MoSTe (R3m), sheet, 2 layers | HSE06@PBE | calculated energy gap: 0.57 eV
HfGeSi2O8 (#5) | hybrid DFT (HSE06) | calculated energy gap: 6.17 eV
TiCu (Pnma), (100) surface, 5.2 Å film | DFT (r2SCAN) | calculated energy gap: 0.00 eV
GaInPAs(010) (#8), 4.1 Å thick | HSE06@PBE | calculated energy gap: 2.30 eV